First-principles data

crystal	system	method	remark	isotropic hyperfine constant a of ⁵⁵Mn [MHz]	⁵⁵Mn anisotropic hyperfine coupling b (A∥ = a + 2b) [MHz]
GaN	Mn_{Ga}-Al_{Ga} complex, charge -1, spin 5/2, about C1 symmetry, nucleus: Mn with 4 N at 2.07 to 2.08 Å, part of the defect and with the most spin	r2SCAN on HSE06 geometries	transition-metal guests' couplings missed their lab check; the orbital term is left out, and may be large	-74.8	0.30